| formula | symmetry | functional | r2SCAN-calculated gap including spin-orbit effects [eV] |
|---|---|---|---|
| LaAuTe2 | P-421m | r2SCAN + spin-orbit coupling | 0.48 |
| Na4ScSbO6 | C2 | r2SCAN + spin-orbit coupling | 3.79 |
| YAgS2 | Pnma, orthorhombic | r2SCAN + spin-orbit coupling | 2.56 |
| Y3VO7 | C2221, orthorhombic | r2SCAN + spin-orbit coupling | 1.84 |